First-principles data

Within LAK with a full core hole on r²SCAN geometries, an O atom (neighbours Ga at 1.88 Å (which has 4 O), Zn at 1.96 Å (4 O), Zn at 2.09 Å (4 O), Zn at 2.18 Å (4 O); 2.66 Å from the defect) at an O vacancy (charge +2; the missing O was bonded to 1 Ga and 2 Zn; nearest metals Zn at 2.3 Å, Zn at 2.6 Å, Zn at 2.7 Å, Zn at 2.7 Å and Ga at 3.1 Å) in a-GaZnO (Ga:Zn = 1:5) (1 eV smearing, energy calibration from the experimental ZnO peak position) (remark: such values missed their lab check; a learned potential made the glass; includes a lasting rearrangement of the glass) is found to have an oxygen K-edge photoabsorption onset (defined by σ reaching 0.25 Mb) of 531.80 eV, a spectral centroid E_c of the oxygen K-edge absorption in the range 528 to 548 eV of 538.53 eV, an energy position of peak 1 of 3 in the O K-edge X-ray absorption near-edge structure of 533.2 eV, an E_peak (O K-edge XAS, 2nd of 3 peaks) of 535.1 eV and an O K-edge absorption peak energy (3rd of 3 peaks) of 542.6 eV.

An isolated 3.9 nm thick (100) slab of PtAl intermetallic (P2_13) (thickness 32 atomic layers, two mixed Al/Pt surfaces, each cut 0.92 Å above the underlying Al/Pt layer) was studied in DFT-r2SCAN, where its density of states at the Fermi level equals 0.124 states/(eV atom).

a shorted capacitor of wurtzite Al0.67Sc0.33N (0001) on Al(111) and under Ru(0001) (8 cation planes thick, ordered alloy with zigzag chains of the rarer cation, fcc Al and hcp Ru strained to fit the film, abrupt single-domain model, polarized away from the top interface) was studied in PBEsol on r²SCAN+rVV10 geometries (remark: not checked against measurements), where its electric field in the film perpendicular to the interfaces (positive in the polarisation direction) equals -1.7 MV/cm.

single Re atom on freestanding 1H-phase MoSe2 monolayer with both Se atoms removed from each of two neighbouring columns (adsorbed state, relaxed) was studied in r²SCAN+rVV10 (remark: this method missed its lab check), where its distance from the sheet's mid-plane equals 1.22 Å.

the reaction HF + Hf(OH)3(OHfF2(OH)) → HfF3(OH) + Hf(OH)4 in aqueous solution (pure water as a continuum only, non-dissociated solutes at 1 mol/L) was studied in ωB97M-V/SMD//B3LYP-D4 (remark: checked against only a few measurements; the continuum hydrates HF too weakly), where its free energy of reaction ΔG_r (T = 25 °C) equals -42.6 kJ/mol and its electronic reaction energy ΔE equals -19.2 kJ/mol.

Within DFT-PBEsol, Pb-doped Sr5Ti4O13 (Ruddlesden-Popper phase, 4 Sr replaced per 2 formula units) (most stable ordering found, relaxed to zero stress, space group P-1, a ≤ b in the undistorted Ruddlesden-Popper cell, single domain at 0 K, clamped lattice) (remark: the same calculation in r2SCAN+rVV10 missed its lab check) is found to have a minimum principal static relative permittivity of 53.3, an intermediate principal static relative permittivity of 207 and a static relative permittivity ε_r (maximum principal value) of 298.

HfS2 (P-3m1) with P on 1.04% of the S sites (3.1×10²⁰ cm⁻³) (layered bulk, neutral dopants in a periodic supercell, undoped r2SCAN+rVV10 lattice parameters, without SOC) was studied in TASK on r²SCAN+rVV10 geometries (remark: not checked against measurements), where its P share of the CB edge equals 0.1 % and its conduction band edge spin splitting (minority minus majority) equals 0.004 eV.

The reaction Ti* + 4 F* + 2 HNMe2(g) → Ti vacancy + TiF2(NMe2)2(g) + 2 HF(g) at a top Ti atom (originally bonded to 4 O and 2 F) on fluorinated anatase TiO2(101) at an F density of 10.3 per nm² (1.16 nm² surface cell) was studied in RPBE//r²SCAN+rVV10 (remark: r2SCAN+rVV10 missed its lab check on which materials etch), where its overall reaction energy, normalized per atom removed equals 3.14 eV.

An O atom (bonded to 2 Ga and 1 Zn at 1.80 to 2.11 Å) in a-GaZnO (Ga:Zn = 5:1) (non-defective cell, melt-quench realization 7) was studied in DFT-r2SCAN (remark: such values missed their lab check; a learned potential made the glass), where its electric quadrupole coupling constant C_Q of the O-17 nucleus equals 4.62 MHz and its EFG asymmetry parameter η equals 0.55.

Within rev-vdW-DF2, an ordered monolayer of the sulfonic acid C18H38O3S (R-SO3H → RSO3* + ½ H2, R = octadecyl) on unmodified silver (111) (molecules packed at 3.47 per nm², 1 to a cell) (remark: this kind of calculation missed its lab check; such tilts were far too large) is found to have a tail-group tilt (from surface normal) of 51 °.

Interstitial Na in t-Te (chemical potentials referenced to the elemental phases) was studied in DFT-HSE06 (remark: an unsure finite-size correction; a lower state may be missing; not checked against measurements), where its defect formation energy at mid-gap equals -0.49 eV.

B hopping between interstitial positions in tantalum nitride Ta4N5 (I4/m) (fastest direction: [001]) was studied in r²SCAN + harmonic transition-state theory (remark: not checked against measurements; the barrier for three-dimensional diffusion is at rougher settings; one hop wasn't confirmed by a DFT saddle, so a barrier may be higher; a lower path may have been missed; most of the impurity would be trapped at vacancies, so a measured diffusivity would be lower), where its log10 of the diffusion coefficient in m²/s at 100 °C equals -35.6, its log10 of the diffusion coefficient in m²/s at 400 °C equals -22.4, its log10 of the diffusion coefficient in m²/s at 800 °C equals -16.3, its diffusion E_a (local Arrhenius slope, 400 °C) equals 2.18 eV and its log10 D_0 (D_0 in m²/s, T = 400 °C) equals -6.1.

Within r²SCAN+rVV10, wurtzite AlN with Mg on 8.33% of the cation sites and Hf on 8.33% of the cation sites ((0001) film at +2% biaxial strain, one quasi-random Al40Mg4Hf4N48 cell, uniform polarization reversal through the layered hexagonal structure) is found to have a mean anion–cation relative displacement of 1.036 Å and a path-averaged effective charge of an anion of -3.04 e.

the protolytic elimination of CH4 from SiCl(CH3)3 + HBr to form SiBrCl(CH3)2 in the gas phase was studied in r²SCAN-D4//ωB97X-D3(BJ) (remark: the same calculation in ωB97M-V missed its lab check on activation energies), where its activation enthalpy at 298 K relative to the separated reactants on the singlet surface equals 127.8 kJ/mol.

The nearest metal to an H on metal at an O vacancy holding one H (charge -1; with two electrons trapped on metals) in amorphous In-Ga-Zn oxide (In:Ga:Zn = 4:1:1) was studied in HSE06 ΔSCF on r²SCAN geometries (remark: not checked against measurements; a learned potential made the glass; without the cell's charged background, about 0.2 eV higher per unit of positive charge; most sites may ionize in a larger cell; some sites include a lasting rearrangement of the glass; most sites are probably less stable than at charge +1), where its Zn 2p XPS binding-energy shift from the element's average in the defect-free film (mean over 6 Zn-occupied sites) equals -0.11 eV, its minimum Zn 2p core-level binding-energy shift over 6 Zn sites (relative to the Zn mean in the defect-free film) equals -0.40 eV and its maximum ΔE_B(Zn 2p) over 6 Zn-occupied sites, referenced to the mean for Zn in the defect-free film equals 0.52 eV.

An N atom (in C2H6N; bonded to 2 C, and to Hf of the surface) of the adsorbed product of the step Zr(NMe2)4 → Zr(NMe2)3* + NMe2* on clean monoclinic HfO2(-111) surface (at a coverage of 0.76/nm²) was studied in r²SCAN on r²SCAN+rVV10 geometries (remark: the product may have lower forms), where its initial-state Bader charge of N (no core hole) equals -1.27 e, its Bader charge on N in the core-hole state, including the charge of the hole equals -1.19 e and its Bader electron gain ΔN of the adsorbate in response to core ionization (overestimates the transferred charge) equals 0.28.

Within PBEsol on HSE06 geometries, an yttrium–oxygen divacancy (v_Y–v_O) in cubic Y2O3 (charge -2, spin 1/2, on the Y site with 6 O at a mean 2.28 Å, about C1 symmetry, nucleus: O with 4 Y at 2.22 to 2.34 Å, 4.29 Å from the atom with the most spin) (remark: the sign means little, as η is near 1) is found to have a ¹⁷O quadrupole coupling constant of 0.75 MHz.

Within transition-state theory on r²SCAN+rVV10 with PBEsol's prefactor, a single Rh atom adsorbed at the B step edge (triangular microfacet) of Pd(111) (remark: this method missed its lab check on barriers; the adatom is metastable, as it's lower once it enters or rearranges the surface; the slab's magnetism may be an artefact) is found to have a downhill hop rate across the step edge, per path, 25 °C of 2.0 s⁻¹, a downhill hop rate across the step edge, per path, 100 °C of 520 s⁻¹, a downhill hop rate across the step edge, per path, 250 °C of 300000 s⁻¹ and a downhill hop rate across the step edge, per path, 400 °C of 9.9e+06 s⁻¹.

Within ωB97X-D3(BJ), the reactant complex of the gas-phase oxidative addition Cu(hfac) + CH3OH → CuH(CH3O)(hfac) (singlet; hfac: hexafluoroacetylacetonate) is found to have a length of the O–H bond that is cleaved in the reaction of 0.96 Å, a Mayer bond order of the O–H bond broken in the reaction of 0.95, a Cu–O distance (bond formed in the reaction) of 1.98 Å, a copper-oxygen bond order from Mayer analysis for the bond that the reaction forms of 0.34, a Cu–H distance (bond formed in the reaction) of 2.60 Å and a copper-hydrogen bond order from Mayer analysis for the bond that the reaction forms of 0.00.

Within r²SCAN+rVV10, a metal-ferroelectric-metal stack of (001)-oriented Pca2_1 Hf0.5Zr0.5O2 and Si-terminated CoSi2(001) at zero bias (8 cation planes thick, ordered alloy, fluorite-type CoSi2 strained to fit the film, abrupt single-domain model, polarization counted from cubic fluorite, with 1/2 O removed for each outermost cation at its top interface, polarized toward the top interface, at the interface that the polarization points away from) (remark: not checked against measurements; the electrode is strained by up to 5.1%) is found to have a 2D density of O(film)···Si(electrode) close contacts of 7.6 per nm², a shortest O(film)–Si(electrode) distance of 1.68 Å, a mean contact distance between the film's oxygen and the electrode's silicon atoms of 1.68 Å, a 2D density of Zr(film)···Si(electrode) close contacts of 11.4 per nm², a shortest Zr(film)–Si(electrode) distance of 3.14 Å and a mean contact distance between the film's zirconium and the electrode's silicon atoms of 3.30 Å.

Within transition-state theory on r²SCAN+rVV10, the etch step (*NH)2(*O)Si(OH) + HF(g) + H2O(g) → (*NH)2SiF(OH) + *OH + H2O(g) (HF breaking the Si-O back bond, with H2O as the proton's relay) on NH2/OH/NH-terminated a-Si2N2O (1.7, 3.4 and 3.4 groups/nm², respectively) (site: Si, initial bonds: O 1.62 Å, O 1.66 Å, N 1.70 Å, N 1.73 Å, bond broken: 1.66 Å, cell area: 1.18 nm²) (remark: this method missed its lab check on barriers; a lower path may exist; its edge-sharing tetrahedra may be unusually reactive; one patch of a glass that a learned potential made; one site of one small amorphous model; the surface is metastable, as it has a lower form) is found to have a log10 of the elementary-step rate constant in s⁻¹ from the adsorbed state at T = 25 °C of -27.2, a log10 of the elementary-step rate constant in s⁻¹ from the adsorbed state at T = 250 °C of -10.5 and a log10 of the elementary-step rate constant in s⁻¹ from the adsorbed state at T = 600 °C of -1.7.

the product complex of the gas-phase abstraction Al(CH3CH(CH3)O)(CH3)2 + O → Al(CH3CH(CH3)O)(CH2)(CH3) + OH (spin triplet) was studied in ωB97X-D3(BJ), where its length of the C–H bond that is cleaved in the reaction equals 3.34 Å, its Mayer bond order of the C–H bond broken in the reaction equals 0.00, its O–H distance (bond formed in the reaction) equals 0.96 Å and its oxygen-hydrogen bond order from Mayer analysis for the bond that the reaction forms equals 0.94.

an O vacancy with added H near the interface of amorphous Al2O3 on amorphous SiO2 (0.5 Å into the amorphous SiO2 from interface 1) was studied in TASK (remark: one site in one model; shallow levels aren't counted; the passivant doesn't stay bonded at the defect; includes a wider rearrangement of the stack; its depth differs with its charge), where its stable defect charge at E_F − E_V = 0, with E_V that of a-Al2O3 equals 3 e and its q at E_F = E_CBM of amorphous Al2O3 equals -1 e.

Within r²SCAN ΔSCF on r²SCAN+rVV10 geometries, a surface Mo atom (bonded to 10 Mo, and to N and Mo of the adsorbate; 0.1 Å above the adsorbate-free surface's top heavy atom; one of 2 alike) beside intact adsorbed Mo(NtBu)2(NMe2)2 on Mo(110) (clean surface) (at a coverage of 0.65/nm²) (remark: its lab check passed, but had no case like this; at best metastable, as a reacted form is lower) is found to have a Mo 3d5/2 BE (vs. E_F, one-point calibration to experiment) of 227.78 eV, a ΔE_B(Mo 3d5/2) relative to the substrate line of -0.12 eV, a Mo 3d5/2 XPS shift due to initial-state effects, measured from the substrate's own peak of -0.05 eV and a core-hole screening contribution to the Mo 3d5/2 BE shift relative to the substrate signal of -0.07 eV.